{"formula": "YRh4B4", "sg": "P4_2/n, no. 86", "xc": "r2SCAN", "mean Bader charge on yttrium atoms [e]": 1.88, "mean Bader charge on rhodium atoms [e]": -0.42, "mean Bader charge on boron atoms [e]": -0.04}
{"formula": "Ge2As2O7", "sg": "P-1, no. 2", "xc": "r2SCAN", "mean Bader charge on germanium atoms [e]": 2.51, "mean Bader charge on arsenic atoms [e]": 1.87, "mean Bader charge on oxygen atoms [e]": -1.25}